Relaxed structures from a DFT study of the aqueous equilibrium [Ge(C2H3O2)(C2H4O2)(OH)3] ⇌ [Ge(C2H3O2)2(OH)3]⁻ + H⁺; ligand, in any protonation state: acetate

They can include metastable forms and fragments. Learned potentials proposed many of the starting structures.

A dissolved species (4 C, 1 Ge, 9 H and 7 O atoms, charge -1, singlet), relaxed in B3LYP-D4 in a continuum of water:
21
pbc="F F F"
Ge 0.045 -0.023 -0.128
O -0.092 1.546 -1.308
C -1.134 2.187 -1.743
C -0.819 3.361 -2.635
O -2.305 1.879 -1.459
H -0.207 3.023 -3.485
H -1.737 3.838 -2.998
H -0.218 4.091 -2.07
O 1.546 -1.025 2.656
C 0.914 -1.905 2.044
C 0.852 -3.325 2.547
O 0.255 -1.689 0.947
H -0.192 -3.574 2.792
H 1.173 -4.013 1.75
H 1.482 -3.457 3.435
O -1.717 -0.211 0.106
O 1.016 0.989 0.978
O 0.85 -0.857 -1.503
H -2.16 0.504 -0.416
H 1.325 0.407 1.717
H 1.122 -1.747 -1.228

A dissolved species (4 C, 1 Ge, 9 H and 7 O atoms, charge -1, singlet), relaxed in B3LYP-D4 in a continuum of water:
21
pbc="F F F"
Ge -0.013 -0.066 -0.111
O 0.783 1.729 -0.459
C 0.343 2.915 -0.17
C 1.22 4.045 -0.646
O -0.715 3.128 0.448
H 2.231 3.926 -0.225
H 0.805 5.017 -0.354
H 1.314 3.993 -1.742
O 0.759 -2.992 1.211
C -0.347 -2.929 0.646
C -1.271 -4.118 0.579
O -0.805 -1.857 0.073
H -2.225 -3.863 1.065
H -1.491 -4.349 -0.475
H -0.825 -4.992 1.069
O 1.5 -0.461 0.754
O -0.109 -0.322 -1.889
O -1.431 0.571 0.768
H 1.44 -1.408 1.033
H 0.197 0.475 -2.348
H -1.359 1.558 0.773

A dissolved species (4 C, 1 Ge, 9 H and 7 O atoms, charge -1, singlet), relaxed in B3LYP-D4 in a continuum of water:
21
pbc="F F F"
Ge -0.32 -0.132 -0.09
O 1.814 0.52 2.4
C 1.619 -0.689 2.178
C 2.303 -1.759 2.992
O 0.83 -1.132 1.25
H 2.896 -2.401 2.323
H 2.953 -1.318 3.758
H 1.542 -2.397 3.468
O -1.531 0.625 -1.37
C -1.205 1.411 -2.366
C -2.384 1.852 -3.198
O -0.049 1.763 -2.613
H -2.066 2.52 -4.007
H -2.884 0.966 -3.619
H -3.117 2.364 -2.555
O -1.754 -0.924 0.653
O 0.193 1.473 0.498
O 0.559 -1.027 -1.378
H 1.243 -1.585 -0.977
H 0.829 1.334 1.245
H -1.471 -1.463 1.408

A dissolved species (4 C, 1 Ge, 9 H and 7 O atoms, charge -1, singlet), relaxed in B3LYP-D4 in a continuum of water:
21
pbc="F F F"
Ge -0.178 0.259 0.076
O -0.872 0.065 1.873
C -1.007 -1.056 2.537
C -1.576 -0.874 3.923
O -0.702 -2.162 2.085
H -0.912 -0.217 4.506
H -2.554 -0.374 3.855
H -1.685 -1.839 4.433
O 2.488 -0.119 -1.877
C 1.49 0.381 -2.426
C 1.503 0.767 -3.884
O 0.371 0.615 -1.814
H 0.702 0.226 -4.412
H 1.286 1.843 -3.977
H 2.473 0.541 -4.344
O -0.441 2.034 0.197
O 1.406 -0.419 0.546
O -1.519 -0.748 -0.574
H 1.993 -0.393 -0.251
H -0.807 2.251 1.069
H -1.459 -0.781 -1.542

A dissolved species with 12 outer waters (4 C, 1 Ge, 33 H and 19 O atoms, charge -1, singlet), relaxed in B3LYP-D4 in a continuum of water:
57
pbc="F F F"
Ge 0.768 0.626 0.301
O 2.675 1.537 2.833
C 2.558 0.309 2.672
C 3.205 -0.679 3.607
O 1.887 -0.226 1.7
H 3.872 -1.34 3.033
H 3.77 -0.167 4.395
H 2.425 -1.313 4.057
O -0.406 1.382 -1.039
C -0.192 1.733 -2.266
C -1.431 2.169 -3.005
O 0.924 1.71 -2.812
H -1.188 2.543 -4.006
H -2.113 1.309 -3.085
H -1.951 2.945 -2.424
O -0.725 0.264 1.23
O 1.507 2.247 0.562
O 1.368 -0.596 -0.855
H 1.639 -1.438 -0.402
H 1.995 2.212 1.427
H -0.573 -0.144 2.124
O -0.751 -1.628 -2.339
H -1.472 -1.435 -1.696
H 0.034 -1.206 -1.92
O -0.472 4.2 0.413
H 0.273 3.556 0.48
H -0.272 4.883 1.07
O -2.49 2.402 1.214
H -1.889 1.627 1.298
H -1.885 3.117 0.916
O -0.117 -4.12 -1.531
H -0.121 -4.788 -2.233
H -0.363 -3.256 -1.962
O 3.299 2.57 -1.592
H 2.869 2.566 -0.713
H 2.57 2.227 -2.148
O 1.853 -3.073 0.175
H 1.283 -3.551 -0.467
H 1.344 -3.127 1.014
O -2.555 -1.114 -0.266
H -3.235 -0.424 -0.443
H -1.897 -0.645 0.302
O -0.492 -0.944 3.628
H -1.373 -1.013 4.024
H -0.297 -1.846 3.27
O -4.118 1.167 -0.626
H -5.014 1.168 -0.256
H -3.576 1.696 0.014
O 0.092 -3.281 2.368
H -0.682 -3.462 1.766
H 0.196 -4.081 2.905
O -1.902 -3.707 0.581
H -2.264 -2.836 0.308
H -1.345 -3.983 -0.181
O 1.315 2.51 -5.42
H 1.161 2.225 -4.488
H 2.279 2.524 -5.514

A dissolved species with 12 outer waters (4 C, 1 Ge, 35 H and 20 O atoms, charge -1, singlet), relaxed in B3LYP-D4 in a continuum of water:
60
pbc="F F F"
Ge 0.309 -0.601 0.345
O 1.289 -0.07 3.468
C 1.762 -1.081 2.909
C 2.747 -1.977 3.612
O 1.468 -1.438 1.702
H 3.697 -1.97 3.056
H 2.917 -1.644 4.643
H 2.372 -3.012 3.605
O -0.722 0.309 -1.07
C -0.346 0.954 -2.116
C -1.44 1.381 -3.055
O 0.849 1.252 -2.35
H -1.034 1.602 -4.05
H -2.222 0.614 -3.112
H -1.896 2.298 -2.647
O -1.198 -1.564 0.847
O -0.133 0.847 1.403
O 0.802 -1.926 -0.836
H 1.759 -1.92 -1.04
H 0.304 0.714 2.277
H -1.042 -2.506 0.68
O 2.016 0.382 -0.238
H 1.747 0.809 -1.109
H 2.34 1.131 0.358
O -0.09 -2.028 -3.367
H 0.151 -2.004 -2.402
H -0.363 -2.941 -3.539
O 2.083 1.357 -4.776
H 1.45 1.489 -5.498
H 1.549 1.435 -3.95
O -5.185 -2.073 1.403
H -5.298 -3.035 1.368
H -4.644 -1.845 0.601
O -3.996 1.459 -0.402
H -3.563 1.507 0.492
H -4.925 1.682 -0.243
O 3.124 1.977 3.825
H 2.462 1.254 3.869
H 2.765 2.682 4.386
O -3.553 -1.277 -0.631
H -3.746 -0.31 -0.631
H -2.685 -1.346 -0.168
O -2.98 -1.187 2.916
H -3.798 -1.548 2.508
H -2.285 -1.359 2.235
O 2.472 -1.376 -4.235
H 2.39 -0.431 -4.496
H 1.55 -1.644 -4.005
O 3.537 -1.651 -1.695
H 3.407 -0.803 -1.236
H 3.217 -1.493 -2.618
O 2.867 2.475 1.109
H 2.967 2.345 2.082
H 2.034 2.988 0.998
O -2.722 1.448 1.995
H -2.972 0.59 2.409
H -1.78 1.286 1.738
O 0.3 3.379 0.586
H 0.068 2.456 0.873
H -0.153 3.96 1.214
